Calculated properties

1. Fr3MoF8 (space group I-42m, tetragonal): r2SCAN+U shifted to the HSE06 gap refractive index at long wavelengths 1.65, electronic permittivity 2.71, refractive index at 589 nm 1.67, birefringence at long wavelengths 0.023, birefringence at 589 nm 0.024, Abbe number 51
2. C2H3N3O5SZn2 (space group Pnma): r2SCAN+rVV10 shifted to the HSE06 gap refractive index at long wavelengths 1.67, electronic permittivity 2.80, refractive index at 589 nm 1.69, birefringence at long wavelengths 0.116, birefringence at 589 nm 0.123, Abbe number 60
3. AuPuBr6 (space group C2/m, monoclinic): r2SCAN+rVV10 shifted to the HSE06 gap refractive index at long wavelengths 2.34, electronic permittivity 5.47, refractive index at 589 nm 2.58, birefringence at long wavelengths 0.077, birefringence at 589 nm 0.325, onset of direct absorption at 1 per μm 1.21 eV
4. Tl2UCl6 (space group C2/m): r2SCAN+U shifted to the HSE06 gap refractive index at long wavelengths 1.85, electronic permittivity 3.44, refractive index at 589 nm 1.89, birefringence at long wavelengths 0.048, birefringence at 589 nm 0.054, Abbe number 30